crystal	space group	functional	bulk modulus [GPa]
ordered Sn0.25Si0.25Ge0.5O2	P-1	DFT (PBE)	209
AlC2Ti	R-3m	DFT (PBE)	215